Computed values

* ZrAs$_2$ (zirconium diarsenide) (space group I4/mcm): r2SCAN net magnetic moment μ 0.00 Bohr magnetons per atom
* AgSn$_3$Sr (space group I4mm): r2SCAN net magnetic moment μ 0.00 Bohr magnetons per atom
* Ba3NdInO6 (space group R-3c): HSE06 (remark: 4f moments left out) net magnetic moment μ 0.00 Bohr magnetons per atom
* MgSi2B12 (space group Cmc21): r2SCAN net magnetic moment μ 0.00 Bohr magnetons per atom
* CoO$_7$Sn$_3$ (space group P-1): r2SCAN net magnetic moment μ 0.00 Bohr magnetons per atom
* Nb$_9$O$_{16}$Rb$_4$ (space group Fmm2): r2SCAN net magnetic moment μ 0.00 Bohr magnetons per atom
* Be$_2$Cu$_2$Ni (space group P4/mbm): r2SCAN net magnetic moment μ 0.00 Bohr magnetons per atom
* In$_{17}$NbS$_{36}$Sb$_6$ (space group Pm): HSEsol net magnetic moment μ 0.03 Bohr magnetons per atom
* Ni19FeO20 (space group C2/m): r2SCAN+U net magnetic moment μ 0.00 Bohr magnetons per atom
* As$_{48}$La$_4$Rh$_3$Ru$_{12}$Sb (space group R-3): r2SCAN net magnetic moment μ 0.00 Bohr magnetons per atom
* CuIn15Si7O36(SO4) (space group Pm): r2SCANh (remark: the magnetic order is undecided) net magnetic moment μ 0.01 Bohr magnetons per atom
* cubic scandium oxide: HSE06 net magnetic moment μ 0.00 Bohr magnetons per atom
* F$_3$NNbO$_2$Ta (space group Pnma): r2SCAN+rVV10 net magnetic moment μ 0.00 Bohr magnetons per atom
* Mg$_{15}$O$_{18}$V$_2$ (space group P-31m): HSE06 net magnetic moment μ 0.00 Bohr magnetons per atom
* CInNbTa (space group P6$_3$/mmc): r2SCAN net magnetic moment μ 0.00 Bohr magnetons per atom
* Zn (zinc) (space group P6$_3$/mmc): r2SCAN net magnetic moment μ 0.00 Bohr magnetons per atom
* AlGaGeRu$_2$ (space group I4$_1$/amd): r2SCAN-L net magnetic moment μ 0.00 Bohr magnetons per atom
* Nb$_3$TlW$_2$ (space group Cmcm): r2SCAN net magnetic moment μ 0.00 Bohr magnetons per atom
* MgMoO3 (space group P-1): r2SCAN+U (remark: the magnetic order is undecided) net magnetic moment μ 0.00 Bohr magnetons per atom
* As$_2$Cd$_3$GeS$_2$ (space group I-4m2): r2SCAN net magnetic moment μ 0.00 Bohr magnetons per atom
* Co3Ir4Al (space group P4/mmm): r2SCAN net magnetic moment μ 0.46 Bohr magnetons per atom
* Zr5In2C3H2 (space group P3m1): PBEsol net magnetic moment μ 0.00 Bohr magnetons per atom
* (NH4)2CdW6(S2)6S2Cl12 (space group R-3): HSE06+D3 net magnetic moment μ 0.00 Bohr magnetons per atom
* BaMg$_2$N$_6$SrTa$_2$ (space group Pmmn): PBEsol net magnetic moment μ 0.00 Bohr magnetons per atom
* BaSc$_{31}$Se$_{32}$ (space group P4/mmm): r2SCAN net magnetic moment μ 0.00 Bohr magnetons per atom
* Li15MnO7N (space group Pm): r2SCAN net magnetic moment μ 0.00 Bohr magnetons per atom
* Ba$_2$O$_6$PaY (space group Fm-3m): r2SCAN+rVV10 net magnetic moment μ 0.00 Bohr magnetons per atom
* RaSn$_{12}$Te$_{13}$ (space group P1): r2SCAN+rVV10 net magnetic moment μ 0.00 Bohr magnetons per atom
* Lu2MgAl4Te4S6 (space group P-3m1): HSE06+D3 net magnetic moment μ 0.00 Bohr magnetons per atom
* InPd$_5$Ti$_3$ (space group P4/mmm): r2SCAN net magnetic moment μ 0.00 Bohr magnetons per atom
* Ge$_6$SbSc$_3$Te$_{12}$ (space group C2/m): r2SCAN+rVV10 net magnetic moment μ 0.00 Bohr magnetons per atom
* A15 tantalum: r2SCAN net magnetic moment μ 0.00 Bohr magnetons per atom